First-principles data

ZnCr4Se3S [P-31m], (11-20) surface / r2SCAN meta-GGA / surface energy: 0.73 J m⁻²
Hf₆BSb₂(101̄0) [P6̄2m] / r2SCAN meta-GGA / surface energy: 1.68 J m⁻²
Zr₃P(321) [I4̄] / r2SCAN meta-GGA / surface energy: 1.87 J m⁻²
SrLaScSiO₆(110) [F4̄3m] / r2SCAN meta-GGA / surface energy: 1.72 J m⁻²
V₅B₆(111) [Amm2] / r2SCAN meta-GGA / surface energy: 3.34 J m⁻²
Y₃NiRh₂Al₃(112̄0) [P6̄2m], without spin polarization / GGA-PBEsol / surface energy: 1.54 J m⁻²
BaNb₄O₁₁(101̄0) [P6₃22] / r2SCAN meta-GGA / surface energy: 0.87 J m⁻²
Na₃CuTa₄O₁₂(001) [P4̄m2] / r2SCAN meta-GGA (remark: may be polar) / surface energy: 1.31 J m⁻²
TmNi2RuBe2 [Cmmm], (100) surface, no spin / r2SCAN meta-GGA / surface energy: 2.31 J m⁻²
β-cristobalite silica(100) [Fd3̄m] / r2SCAN meta-GGA / surface energy: 1.96 J m⁻²; vs expt.: SiO2 (amorphous): mean surface energy 0.259 J/m² (296 K, surface enthalpy, dried precipitated silica gel, heat of solution calorimetry)
CsRb2YNb2O8 [P-3m1], (01-11) surface / r2SCAN meta-GGA (remark: perhaps lowered by a distortion) / surface energy: 0.46 J m⁻²
LaErIr₂(112) [P4/mmm] / GGA-PBEsol / surface energy: 1.22 J m⁻²
HoNi₄Al(221) [Cmmm], without spin polarization / r2SCAN meta-GGA / surface energy: 2.04 J m⁻²
Mg2Pd8P [P4/mmm], (113) surface / r2SCAN meta-GGA / surface energy: 1.37 J m⁻²
Ta3CoB5 [Amm2], (113) surface / r2SCAN meta-GGA / surface energy: 2.51 J m⁻²
ZnIn2SnN4 [Pmn21], (210) surface / r2SCAN meta-GGA / surface energy: 1.49 J m⁻²